Simulation summary

r2SCAN gives YGe3 in Cmcm an energy of formation of -0.5 eV per atom. r2SCAN predicts that a RbBaTaO4(001) slab in P4/nmm has a surface energy of 0.2 J/m². HSE06 predicts that K3Er2IrS6 in C2/m (remark: 4f levels left out) has a calculated band gap of 3.0 eV. HSE06 predicts that CuZn2Al3O8 in R-3m has a calculated band gap of 2.8 eV. r2SCAN+rVV10 predicts that a Hg2Zn2TeSe3(210) slab in C2 has a surface energy of 0.4 J/m². band alignment (HSE06, as a correction to r2SCAN+rVV10) predicts that a Cu2GaAlSe2S2(11-1) slab in C2 has a margin for making hydrogen at pH 7 by HSE06 of 0.27 eV, a margin for making oxygen at pH 7 by HSE06 of 0.72 eV and a limiting margin for splitting neutral water by HSE06 at the most stable face of 0.27 eV. RPBE gives a Hf8Zr8C12F9(0001) slab in P-3m1 (slab: large) an adsorption energy of CO by RPBE of -0.02 eV. r2SCAN predicts that Na2LiCuAl4Si2 in I4/mmm has a volume of 18 Å³ per atom. HSE06 predicts that Ag2HfS3 in P31m has a calculated band gap of 1.9 eV. PBEsol predicts that Nb2CuZn2Al in C2/m has a calculated band gap of 0.0 eV. r2SCAN+rVV10 gives the (100) surface of Lu4C3 in I-43d a semilocal ionisation energy of 3.31 eV and a semilocal electron affinity of 2.59 eV. r2SCAN gives RbZr5Ta2N8 in R-3m a volume of 13 Å³ per atom. r2SCAN+rVV10 gives a Sb2SiSe4(100) slab in P4_2/m a surface energy of 0.2 J/m². HSE06 gives SrAs in P-62m a calculated least direct gap of 1.50 eV and a calculated band gap with spin-orbit coupling of 0.56 eV. HSE06 predicts that Ba3PtZrSe3S3 in Cc has a calculated least direct gap of 2.42 eV. the study of adsorption in BEEF-vdW (on RPBE's structures) gives the (102) surface of Cu3AsSe4 in I-42m a spread of the adsorption energy of H over BEEF-vdW's ensemble of 0.10 eV, a spread of the adsorption energy of CO over BEEF-vdW's ensemble of 0.15 eV and a spread of the adsorption energy of H less that of CO over BEEF-vdW's ensemble of 0.18 eV.